Simulation summary

With PET-OMat-S (machine-learned potential), we obtain for Hf$_2$Ta$_3$CN$_4$ in Cm an arithmetic mean of the Voigt and Reuss shear moduli of 120.6 GPa, a Young's modulus E in the Hill approximation of 315.3 GPa, a maximum phonon frequency at Γ (simulation cell) of 677.1 1/cm, a polycrystalline Poisson's ratio ν (Hill average) of 0.308, a longitudinal wave velocity of the polycrystalline aggregate of 5.525 km/s and a polycrystalline transverse sound velocity of 2.912 km/s.
With revPBE, we obtain for the (100) surface of Pb5Se3Te2 in C2/m (19.4 Å film) a CBM depth below vacuum of 3.74 eV.
Calculations on Ge2SnN4 in P21/m with PBE yield a mean nearest-neighbour (NN) distance of tin for a coordination number of 4 of 2.035 Å.
Calculations on the (100) surface of NaMnP in P4/nmm (11.1 Å film) with PBEsol yield an electron work function of 3.20 eV.
With LDA, we obtain for the (0 1 0) facet of MnCoP in Pnma (film thickness 5.1 Å) (remark: doubtful) a density of states N(E) averaged over approximately E$_F$ ± 0.2 eV of 0.658 states/eV per atom and a spin polarisation in the vicinity of the Fermi level of -11.67 %.
With PET-OMat-S (machine-learned potential), we obtain for CoNi$_2$ in C2/m a volume of 10.8 A^3/atom.
With PBEsol, we obtain for a (001) film of Fe (about 10 Å thick, with Ru for the outermost Fe) a net magnetization of 1.83 μB/atom.
Calculations on Co3Si2 in P-6m2 with MACE-MPA-0 (machine-learned potential) yield a heat of formation of -0.35 eV atom⁻¹.